Simulation summary

PBE+D3(BJ) gives a sheet of As2Te3 (C2/m) (2 layers) an energy of cleavage of 0.61 J/m2.
LAK predicts that the (110) surface plane of zinc-blende boron phosphide (F-43m, cubic) (slab thickness = 9.6 Å) has a CBM depth below vacuum of 4.94 eV.
DFT-r2SCAN predicts that the (0001) surface of Ni9Al2Ge (P-3m1) (6.1 Å film) (remark: doubtful: it includes the strain energy of another functional's geometry) has an E_surf of 2.17 J/m2.
DFT-PBEsol gives monoclinic ScGa2Al3N6 (scandium gallium aluminum nitride) (C2/m, monoclinic) a ΔEf of -1.03 eV per atom.
vdW-DF predicts that monoclinic In3Ga2Al3N8 (indium gallium aluminum nitride) (Cm, monoclinic) has a ΔEf of -0.71 eV per atom.
SevenNet-0 (machine-learned potential) gives a neutral arsenic-on-aluminum antisite (As_{Al}) (next to 4 As) in tetragonal Al3PAs2 (I-4m2, tetragonal) (relative to the pure elements, supercell of 30 atoms) a formation enthalpy of 1.59 eV.
PET-MAD-S 1.6 (machine-learned potential) predicts that HfMoSi (Pnma) has an atomic volume of 16.5 A^3/atom.
B3LYP predicts that C substituting for N (site 2 of 6) in InScN2 (Cm) (1 in 18) (remark: doubtful) has a theoretical widest DOS gap near the Fermi level EF of 1.866 eV.